With ωB97M-V/SMD//B3LYP-D4, we obtain for the first intermediate in the aqueous cleavage of the Zr-O bond of ZrF3-OSi(OH)3 (a cluster model of a silicate of Zr) by F⁻ (3 further explicit waters, etchant at 1 mol/L, a path on which the metal first binds the new group; at this point: with the bond whole and a new group other than water on the metal) a Wiberg bond index of the Zr–O bond to the leaving group of 0.71, an intrinsic atomic orbital (IAO) charge on the Zr center of 1.84 e and an intrinsic atomic orbital (IAO) charge of the departing oxygen of -0.98 e. Calculations on the fourth transition state in the aqueous cleavage of the Zr-O bond of Zr(OSiH3)2(OH)-OSiH3 (a cluster model of a silicate of Zr) by H2O2 (keeping its O-O bond) (3 further explicit waters, etchant at 1 mol/L, a path on which the metal first binds the new group; at this point: Zr-O breaks) with ωB97M-V/SMD//B3LYP-D4 yield a Wiberg bond index of the Zr–O bond to the leaving group of 0.04, an intrinsic atomic orbital (IAO) charge on the Zr center of 1.71 e and an intrinsic atomic orbital (IAO) charge of the departing oxygen of -0.88 e. With ωB97M-V/SMD//B3LYP-D4, we obtain for TS1 for Zr–O cleavage by H3PO4 in the ZrO2 cluster model Zr(OH)2F-OZr(OH)3 in aqueous solution (3 further explicit waters, etchant at 1 mol/L, a path on which the metal first binds the new group; at this point: Zr-O forms) a Wiberg bond index of the Zr–O bond to the leaving group of 0.86, an intrinsic atomic orbital (IAO) charge on the Zr center of 1.81 e, an intrinsic atomic orbital (IAO) charge of the departing oxygen of -0.81 e and a Wiberg bond index of the forming Zr–O bond of 0.07. Calculations on the intermediate minimum on the reaction profile for Zr–O scission by the F⁻ anion in the water-solvated ZrO2 model cluster Zr(OH)3-OZr(OH)3 (6 further explicit waters, etchant at 1 mol/L, a path on which the metal first binds the new group; at this point: with the bond whole and a new group other than water on the metal) with ωB97M-V/SMD//B3LYP-D4 yield a Wiberg bond index of the Zr–O bond to the leaving group of 0.48, an intrinsic atomic orbital (IAO) charge on the Zr center of 1.76 e, an intrinsic atomic orbital (IAO) charge of the departing oxygen of -0.83 e and a Wiberg index of the Zr–F bond just formed of 0.63.